Calculated properties

According to a mean-field microkinetic model on rev-vdW-DF2 (worse than guessing on published processes), thermal (plasma-free) ALD of Mo on Mo(111), MoCl5 + CH3OH chemistry (doses: 10 Pa for 2 s then 100 Pa for 10 s, with 5 s purges) (remark: this model missed its lab check; saturation is unsure, as dense layers rebuild the surface; no growth of Mo, with solid C favoured; that may be false, as this functional puts deposition too far uphill) has a net number of Mo atoms deposited per unit area per cycle at 400 °C of 0.00 atoms/nm².